DFT results

Compound & System & Functional & Remark & Reaction energy of the conversion [eV] \\
\hline
bare (-111) surface of monoclinic ZrO$_2$ & reaction Zr* + NbCl5(g) → [1 Nb in Zr's place, with 1 Cl adsorbed]* + ZrCl4(g) at a top Zr atom (originally bonded to 6 O), 1.33 nm² supercell & rev-vdW-DF2//r2SCAN+rVV10 & not checked against measurements & -0.99 \\
unpassivated MgO(100) surface & reaction Mg* + Ga(CH3)3(g) → [1 Ga in Mg's place, with 1 CH3 adsorbed]* + Mg(CH3)2(g) at a top Mg atom (originally bonded to 5 O), 1.41 nm² supercell & r2SCAN+rVV10 & not checked against measurements & 2.81 \\